| Crystal | Symmetry | Theory | Incompressibility [GPa] |
|---|---|---|---|
| AgAuS | C2/m | r2SCAN+rVV10 | 48 |